| formula | symmetry | case | theory | result |
|---|---|---|---|---|
| indium(II) telluride (InTe) | - | 2D sheet, +0.5% biaxial strain in its plane | DFT-PBE | ⟨d_NN⟩ 2.855 angstrom; z_max − z_min of the atomic positions 5.579 angstrom; minimum first-shell coordination distance d_min of Te 2.889 angstrom; maximum first-shell Te–neighbour separation r_max 2.889 angstrom |
| In3GaTeSe3 | P3m1 | +2.4% biaxial strain in the (0001) plane, other dimensions held | PBE+D3(BJ) | ⟨d_NN⟩ 2.677 angstrom; minimum first-shell coordination distance d_min of Te 2.811 angstrom; maximum first-shell Te–neighbour separation r_max 2.813 angstrom |